Computed values

* SrTeSe2 (space group Pm): r2SCAN+rVV10 imaginary dielectric function ε2 (interband only) at 3 eV 4.8, imaginary dielectric function ε2 (interband only) at 5 eV 5.1
* Li2VCl4 (space group Cmmm, #65): HSE06 hybrid DFT theoretical smallest direct gap 4.47 eV